Calculations on GaAlIn4As3Sb3 in Cm, #8 with PBE+D3(BJ) (remark: doubtful: it includes the strain energy of another functional's geometry) yield a ΔH_mix relative to In4Al2As3Sb3 (P1) and In4Ga2As3Sb3 (P1) of 2.279 meV/atom.